DFT results

| Compound | Space group | Case | Functional | Remark | Result |
|---|---|---|---|---|---|
| MeNH2 adsorbed on β-Si3N4(0001) with 6.0 NH2 and 6.0 NH per nm² | - | coverage 0.67 per nm², intact | r2SCAN+rVV10 | - | substrate deformation energy E_def,sub 0.01 eV; adsorbate contribution to the deformation energy 0.01 eV; interaction term of the adsorption energy, with adsorbate and surface in their deformed geometries -0.37 eV; change in nonlocal dispersion energy on adsorption -0.16 eV |
| gaseous MoCp2Me⁺ | - | triplet, cation of: bis(cyclopentadienyl)(methyl)molybdenum | r2SCAN-D4//ωB97X-D3(BJ) | a ground state's spin is unsure | electronic energy difference (singlet minus triplet) 0.20 eV |
| InGaZnO4 quenched into the amorphous state at 270 K ps⁻¹ | - | Zn atom (bonded to 5 O at 1.92 to 2.30 Å), defect-free quenched configuration #4 | r2SCAN meta-GGA | such values missed their lab check; a learned potential made the glass | zinc-67 quadrupolar coupling C_Q -31.1 MHz; quadrupolar asymmetry parameter ηQ 0.72 |
| gaseous CH2CO | - | - | PBE0-D3(BJ) | - | C-H interatomic distance 1.08 Å; C-C distance 1.31 Å; C-O interatomic distance 1.16 Å |
| gas-phase reaction GeCl2(OH)2 → GeCl(OH)2 + Cl | - | - | ωB97M-V//PBE0-D3(BJ) | - | BDE_298 386.3 kJ/mol; reaction free energy at 298 K and 1 bar 346 kJ/mol; reaction free energy at 500 K and 1 bar 318 kJ/mol; reaction free energy at 700 K and 1 bar 290 kJ/mol |
| indium nitride (InN) | P63mc | T2 (I3) stacking fault on (0001), with a periodicity of 52 Å | TASK on r2SCAN geometries | not checked against measurements | theoretical BGN 0.080 eV; valence-band offset relative to the perfect crystal (positive when the edge is higher) 0.046 eV; conduction band minimum relative to that of the pristine bulk -0.034 eV |
| gas-phase reaction Ru(EtCp)(dmpd) + SiH(NH2)3 → RuH(dmpd) + Si(NH2)3(cyclo[C(CH2CH3)CHCHCHCH]) | - | second reactant: a molecular model of a hydride on nitride; surface modeled: silicon nitride; dmpd: 2,4-dimethylpentadienyl | ωB97X-D3(BJ) | another of the model's groups binds in the highest saddle, which may lie too low | entropy of the singlet transition state relative to the separated reactants at 298 K and 1 bar -221.4 J/(mol K); change in zero-point energy on going from the free reactants to the singlet transition state 9.0 kJ/mol |
| intermetallic CuAl | C2/m | Ru at the Al position, 4i Wyckoff site of Al, closest atom Cu at a distance of 2.50 Å, unit cell with β = 125° | DFT (PBEsol) | not checked against measurements | formation energy above that of the most favorable Ru site, at the Cu-rich extreme where the formation energy of a native defect falls to zero 2.38 eV; formation energy above that of the most favorable Ru site, at the Al-rich extreme where the formation energy of a native defect falls to zero 3.31 eV; formation energy relative to the most stable Ru site, at the midpoint of the chemical potential range 2.85 eV |